Computed values

| Crystal | Symmetry | Functional | Average distance from Ca to its 12 nearest neighbors [Å] |
|---|---|---|---|
| SrCaTiSnO6 | Pmmm | r2SCAN | 2.797 |